DFT results

Si2Ta3Zr [Fmm2, no. 42] / DFT-PBEsol / transverse speed of sound in a polycrystal: 3.297 km/s / elastic Debye temperature: 428.0 K
KNaPb2Br6 [R3] / PET-OMat-S (machine-learned potential) / formation energy: -1.36 eV/atom
AcAg2BS4 [I222, no. 23] / AM05 (remark: doubtful: it includes the strain energy of another functional's geometry) / formation energy: -0.83 eV/atom
CaF6W [P312, no. 149], constrained to the SrWF6 lattice / DFT (r2SCAN) / mean distance to the nearest neighbour: 2.023 Å / mean distance from the Ca site to its 6 nearest neighbours: 2.327 Å